r2SCAN+rVV10 run on Hg2MoP2S2 (P3m1) finished: bulk elastic modulus = 41 GPa
r2SCAN+rVV10 run on SnGaCa (P63/mmc) finished: bulk elastic modulus = 49 GPa
r2SCAN+rVV10 run on Zn2Mg2NaSb3 (R-3m) finished: bulk elastic modulus = 34 GPa
r2SCAN+U run on Co2K2O5 (C2/m) finished: bulk elastic modulus = 62 GPa
DFT-r2SCAN run on Ti3Li4Cl8 (R3m), non-spin-polarized finished: bulk elastic modulus = 41 GPa
r2SCAN+rVV10 run on TlCo3TeO8 (R-3m) finished: bulk elastic modulus = 68 GPa
DFT-r2SCAN run on NiSi2P3 (Imm2) finished: bulk elastic modulus = 116 GPa
DFT-r2SCAN run on PtScAs (Pnma) finished: bulk elastic modulus = 147 GPa
r2SCAN+rVV10 run on DyCrB4 (Pbam) finished: bulk elastic modulus = 211 GPa
DFT-r2SCAN run on Mo3Co2Be18 (Fd-3m) finished: bulk elastic modulus = 161 GPa
DFT-r2SCAN run on CaNp2B6 (P6/mmm) finished: bulk elastic modulus = 137 GPa
DFT-r2SCAN run on In2Ni3Se2 shandite finished: bulk elastic modulus = 80 GPa
DFT-PBE run on delta′-LiAl3 (Pm-3m) finished: bulk elastic modulus = 64 GPa
DFT-r2SCAN run on VTiS2 (P-3m1) finished: bulk elastic modulus = 89 GPa
DFT-r2SCAN run on InNi2Zr2 (P4/mbm) finished: bulk elastic modulus = 139 GPa
DFT-r2SCAN run on Be4RuSc (P-6m2), non-spin-polarized finished: bulk elastic modulus = 126 GPa
r2SCAN+rVV10 run on Ti2HgN2Cl4 (P21/c) finished: bulk elastic modulus = 34 GPa
r2SCAN+rVV10 run on Rh2AgY3Te4 (I-42d) finished: bulk elastic modulus = 85 GPa
DFT-PBE run on BeMgSi2N4 (I-4) finished: bulk elastic modulus = 193 GPa
DFT-r2SCAN run on KCoPt3O8 (R-3m) finished: bulk elastic modulus = 52 GPa
r2SCAN+rVV10 run on inverse trirutile WCr2O6 finished: bulk elastic modulus = 239 GPa
DFT-PBE run on SnPt3 (I4/mmm) finished: bulk elastic modulus = 191 GPa
DFT-r2SCAN run on Zr3Hg (Pm-3n) finished: bulk elastic modulus = 110 GPa
DFT-r2SCAN run on Cd2Y (I4/mmm) finished: bulk elastic modulus = 62 GPa